Simulation summary

compound & symmetry & system & method & remark & result \\
\hline
Sc2Ir3Zn & P-3m1 & (11-20) surface, 13.3 Å film & BLYP & - & WF 3.52 eV \\
orthorhombic digallium pentatelluride & #36 & - & MVS & - & hole effective mass mh* harmonically averaged over directions 0.502 m_e \\
monoclinic Sr₅N₂SeS & #8 & - & DFT-r2SCAN & - & isotropic aggregate VS 2.437 km s⁻¹; ΘD (elastic) 273.3 K \\
MgAg8Sn2 & C2/m & (100) surface, 14.6 Å film & DFT-HSE06 & - & density of electronic states g(E) within roughly 0.2 eV on either side of the Fermi level 0.244 states/eV per atom \\
tetragonal Ti₄O₅ & #87 & In substitutional on Ti, 1 out of 16 & SG4 & - & density of electronic states g(E) within roughly 0.4 eV on either side of the Fermi level 0.430 states/eV per atom \\
orthorhombic Au₄CuGa₂ & #55 & (110) facet, d_slab = 10.9 Å & BEEF-vdW & - & WF 4.96 eV \\
rhombohedral Ti₃Mo₂Al₂C₃ & #160 & neutral Al-site vacancy (next to 6 Al and 6 Ti), 40 atoms per supercell, pure elements as reference & r2SCAN+D3(BJ) & - & E_f 3.41 eV \\
tetragonal Cs₂PtH₄ & #136 & Fe substitutional on Pt, 1 out of 4 & DFT-r2SCAN & - & ΔE_sub 2.88 eV \\
monoclinic KInGe₂O₆ & #15 & P substitutional on O (site 2 of 3), 1 out of 24 & r2SCAN+D3(BJ)-ATM & - & ΔE_sub 5.57 eV \\
monoclinic Sc₆O₅ & #12 & (010) facet, d_slab = 9.4 Å & DFT-PBEsol & - & WF 2.86 eV \\
orthorhombic Pb₃CdSeTe₃ & #38 & Ga substitutional on Pb (next to 2 Se and 4 Te), 1 out of 12 & DFT-r2SCAN & - & a-axis lattice constant 4.409 Å; b lattice parameter 8.861 Å; cell length c 12.98 Å; average distance from the impurity site to the 6 nearest atoms 3.025 Å; relative variation of the volume per atom -1.745 % \\
monoclinic Ga₂AlAsSe₃ & #8 & (010) facet, d_slab = 9.7 Å & HSE12 & doubtful: the cell's symmetry or starting geometry may have kept it from a lower structure & electron affinity 3.81 eV \\
In3Te4 & R-3m & S substituting for Te (3-fold site), 1 in 16 & r2SCAN+rVV10 & - & density of electronic states g(E) within roughly 0.4 eV on either side of the Fermi level 0.223 states/eV per atom \\
monoclinic Al₆P₅Sb & #5 & (100) facet, d_slab = 11.8 Å & PBEsol+D3(BJ) & - & ionization energy 5.30 eV \\
monoclinic ordered HgSe₀.₂Te₀.₈ & #8 & - & DFT-PBEsol & doubtful: it relaxed to a cell whose proportions differ from the given one's by over 8% & bulk modulus K 43 GPa \\
YGe & Pnma & (100) surface, 11.8 Å film & DFT-r2SCAN & - & mean NN distance 2.791 Å; height difference between the highest and lowest nuclei in the film 10.36 Å; smallest interatomic separation 2.643 Å \\